formula; space group; system; functional; theoretical E_g (direct) [eV]
SnMg2SiN4; I-4, no. 82; -1.5% biaxial strain parallel to (100); GGA-PBEsol; 2.382
AlInB2N4; Pm, no. 6; +2% biaxial strain parallel to (010); HSE06@PBE; 1.678
SnSiS2Se2; C2; +4.5% biaxial strain in the (001) plane; optB88-vdW; 1.671
SnS; -; sheet; HSE06@PBE; 2.089
MoS2; -; sheet; GGA-PBE; 1.681
cesium sodium lanthanum chloride; P4/mmm, no. 123; at 8 GPa; HSE06@PBE; 5.296
ordered Ge1.5Si1.5N4; P-6, no. 174; [1-100] axis strained uniaxially by -1.5%; HSE; 4.735
Hf2PbSrS6; Amm2, no. 38; -; r²SCAN; 1.339